DFT results

Q: What does r2SCAN give for Mg2PtCu3 (R-3m)?
A: The intraband plasma frequency is 5.07 eV, the RMS Fermi velocity is 7.46 ×10⁵ m/s, the figure of merit ρ_0λ is 15.3 ×10⁻¹⁶ Ω m², the ω_p,min is 3.56 eV, the highest plasma frequency ω_p in any direction is 5.68 eV and the resistivity–mean free path product along the best axis is 12.7 ×10⁻¹⁶ Ω m².

Q: What does r2SCAN give for LaFe2GeSi (I4mm)?
A: The intraband plasma frequency is 3.55 eV, the RMS Fermi velocity is 4.53 ×10⁵ m/s, the figure of merit ρ_0λ is 21.6 ×10⁻¹⁶ Ω m², the ω_p,min is 3.36 eV, the highest plasma frequency ω_p in any direction is 3.89 eV and the resistivity–mean free path product along the best axis is 20.3 ×10⁻¹⁶ Ω m².